scandium trialuminide (Al₃Sc) [Pm-3m], randomly distributed substitutional Ar on Sc sites, c = 5.8/100 per lattice site, or 23% relative to Sc sites only | LDA on PBEsol geometries (remark: many defects may have changed form on relaxing) | g(E_F), electronic density of states per atom at the Fermi level: 0.35 states/(eV atom)
nickel (Ni) [Fm-3m], freestanding 1.1 nm (110) film, thickness of 9 atomic planes | r2SCAN on rescaled PBEsol geometries | g(E_F), electronic density of states per atom at the Fermi level: 1.01 states/(eV atom)
Ir₄₈Ta₁₂N₄₀ in the amorphous state, from a melt-quench simulation | r2SCAN on PBEsol geometries (remark: some light atoms bonded to each other; its elements have begun to separate, so it may depend on the cell's size; not fully relaxed; a learned potential made the glass) | electronic DOS N(ε_F) per atom: 0.51 states/(eV atom)
Os₂Al₃ [I4/mmm], freestanding 0.71 nm (001) film, slab of 5 atomic layers cleaved to leave Al 1.26 Å above the underlying Os plane on each face | RPBE on rescaled r2SCAN geometries | g(E_F), electronic density of states per atom at the Fermi level: 0.225 states/(eV atom)